Computed values

NiCu2Al3 (space group P4/mmm), (110) surface, 10.4 Å film | HSE03 | theoretical band gap 0.0 eV